Calculated properties

According to r2SCAN+D3(BJ), SnPt3Te8 [C2/m] has a density of states N(E) averaged over approximately EF ± 0.4 eV of 0.338 states/eV per atom. According to PBEsol, Cu2ZnGaTe4 [Aem2] has a density of states N(E) averaged over approximately EF ± 0.4 eV of 0.365 states/eV per atom, a shear modulus (VRH average) of 19.57 GPa, a VRH-averaged elastic modulus E of 52.63 GPa, a largest normal-mode wavenumber at the simulation cell's Brillouin-zone center of 209.3 cm-1, a total energy with respect to the I-42m-ordered phase of 9.679 meV atom⁻¹ and a Poisson's ratio (Hill) of 0.345.